| compound | case | theory | mean nearest-neighbor separation [angstrom] | thickness excluding van der Waals radii [angstrom] | nearest-neighbour distance from a substitution site to the rest of the slab [angstrom] |
|---|---|---|---|---|---|
| Th2Ag | (101) film, about 9 Å thick, with Hg for the outermost Ag | GGA-PBEsol | 3.068 | 7.421 | 3.150 |